Calculated properties

- TaNbN2 in #187, 25% unlike-species pairs, P-6m2 ordering: WC (remark: doubtful: it includes the strain energy of another functional's geometry) relative energy taking the P-3m1 atomic ordering with 25% unlike-species pairs as zero 0.289 meV per atom
- NbMoN2 in #51: r2SCAN (remark: doubtful: it includes the strain energy of another functional's geometry) relative energy taking the P-3m1 atomic ordering with 25% unlike-species pairs as zero -9.096 meV per atom
- Hf2SSe3 in #164, 12% unlike-species pairs, P-3m1 ordering: LDA (remark: doubtful: it includes the strain energy of another functional's geometry) relative energy taking the P-3m1 atomic ordering with 25% unlike-species pairs as zero -0.348 meV per atom